{"formula": "amorphous In-Ga-Zn oxide (In:Ga:Zn = 5:1:3)", "case": "O atom (of a hydroxyl; neighbours In at 2.11 Å (which has 6 O), Zn at 2.13 Å (5 O); H at 1.008 Å; 1.01 Å from the defect) at interstitial H (charge +1; as a hydroxyl; nearest metals In at 2.5 Å, In at 2.6 Å, Zn at 2.6 Å, In at 2.7 Å and Zn at 2.7 Å)", "xc": "r2SCAN with half a core hole", "remark": "such values missed their lab check; a learned potential made the glass", "O K-edge absorption onset shift relative to the same atom without the defect [eV]": 1.86, "change in oxygen K-edge X-ray absorption centroid energy from that of the same atom without the defect [eV]": 1.99}
{"formula": "monoclinic HfO2", "sg": "P21/c", "case": "C on O's site next to Ta on Hf's site, charge -1, on the O site with 4 Hf at 2.14 to 2.25 Å, atom: C with 1 Ta at 1.96 Å and 3 Hf at 2.17 to 2.22 Å, part of the defect", "xc": "r²SCAN", "ground-state Bader charge of C [e]": -1.72}
{"formula": "HfSiO4", "sg": "I41/amd", "case": "Al on Si's site next to F on O's site, in its lowest form at each charge", "xc": "HSE", "remark": "not checked against measurements", "relaxation volume ΔV_rel of the +1 charge state, Fermi energy at the valence band edge [Å3]": 5.1, "charge-state +1 relaxation volume, Fermi level pinned to the conduction band edge [Å3]": 9.0}
{"formula": "CH3CH(CH3)OH* dissociation to CH3CH(CH2)OH* + H* on CH2CHCHCH2/Mo(110) with 1.8 CH2CHCHCH2 species/nm²", "case": "periodic surface cell of 1.12 square nanometres", "xc": "harmonic transition-state theory on rev-vdW-DF2", "remark": "this method missed its lab check on clean surfaces' barriers; the layer has a lower arrangement that the search missed; may be too fast, as any rise to the separated fragments isn't counted", "200 °C forward rate constant, log10(k/s⁻¹)": 7.3, "300 °C forward rate constant, log10(k/s⁻¹)": 8.2, "400 °C forward rate constant, log10(k/s⁻¹)": 8.8}
{"formula": "interstitial O in a stack of monoclinic HfO2(010) between TiN(001) electrodes with 3.7 extra O per nm²", "case": "in monoclinic HfO2, 6.9 Å from the outermost electrode plane at interface 1, 9.4×10¹³ cm⁻²", "xc": "LAK", "remark": "one site in one model; the defect moves or rebonds away from this site; a lone defect's would differ; only one void was searched; not checked against measurements", "defect formation energy at the electrode Fermi level, referenced to O2 molecules [eV]": -0.85}
{"formula": "cubic Sc2O3", "case": "fluorine atom occupying an oxygen lattice site next to an interstitial hydrogen atom (F(O)–H(i)), charge 0, C1 symmetry, local vibrational mode: the highest of 3", "xc": "PBEsol at r2SCAN's lattice", "vibrational wavenumber in the harmonic approximation using a cell with 80 sites and a single k point [1/cm]": 1354}
{"formula": "otherwise H-covered Si(001)-2×1", "case": "band of the antisymmetric Si-H stretch of SiH3 bonded to Si (2 modes per cell) at the reacting site after the step SiH3Cl(g) → SiH3* + Cl* (at the two atoms of one dimer (bare Si and bare Si)), 2.4 nm² cell", "xc": "r2SCAN+rVV10", "remark": "the product may have lower forms", "lowest harmonic frequency in the band [1/cm]": 2212, "maximum harmonic wavenumber among the band's modes [1/cm]": 2218}
{"formula": "wurtzite GaN", "case": "oxygen atom occupying a nitrogen lattice site next to a tin atom occupying a gallium lattice site (ON–SnGa), charge-state-specific ground-state geometry", "xc": "r²SCAN", "remark": "the pair may not be bound; not checked against measurements", "lowest principal value of the force dipole tensor at defect charge q = +2, Fermi level at the top of the valence band (positive when it dilates the crystal) [eV]": 6.3, "middle principal elastic dipole moment at charge +2, Fermi level at VBM (sign convention: positive expands the crystal) [eV]": 13.0, "largest principal value of the elastic dipole tensor in charge state +2 with the Fermi level at the VBM (positive for lattice expansion) [eV]": 13.4}
{"formula": "Ga-Zn-O in the amorphous phase (Ga:Zn at. ratio 5:1)", "case": "Ga atom (bonded to 4 O; 3.53 Å from the defect) at interstitial H (charge +1; as a hydroxyl; nearest metals Ga at 2.5 Å, Ga at 2.6 Å, Ga at 3.1 Å, Ga at 3.4 Å and Ga at 3.5 Å)", "xc": "LAK on r2SCAN geometries", "remark": "such values missed their lab check; a learned potential made the glass", "⁷¹Ga quadrupole coupling constant (C_Q) [MHz]": -17.3}
{"formula": "(100)-oriented CuZn surface", "sg": "Pm-3m, No. 221", "case": "relaxed 1×1 slab, thickness 17.5 Å, interlayer spacing at the cut 1.46 Å, one side Zn-terminated and the other Cu-terminated", "xc": "r²SCAN", "electron work function (on the side cut with Zn outermost) [eV]": 3.90, "electron work function (on the side cut with Cu outermost) [eV]": 4.38}
{"formula": "amorphous SiO2 with 4.1 OH per nm²", "case": "band of the bend of OH bonded to Si (mixed with the Si-O stretch of OH bonded to Si; motion of the slab's own bonds; the 3rd highest in wavenumber of 3 such; one mode per cell) at the reacting site after the step O-H* + SiH3(NiPr2) → O-SiH3* + HNiPr2, 1.5 nm² cell", "xc": "rev-vdW-DF2", "remark": "not checked against measurements; one small patch, and a learned potential made the glass; the product may have lower forms", "IIR per cell (E ⊥ surface) [km/mol]": 26}
{"formula": "IrCl(CO)3 adsorbed on Si-terminated IrSi(011) (axes b < a < c) precovered with 7.6 CH3 per nm²", "case": "1.57 nm² cell", "xc": "rev-vdW-DF2", "remark": "an adsorbed state may be short-lived", "r_max(Ir–C), adsorbate-internal bonds [Å]": 1.93, "r_max(C–O), adsorbate-internal bonds [Å]": 1.16, "intramolecular Ir–Cl bond length of the adsorbed species [Å]": 2.34}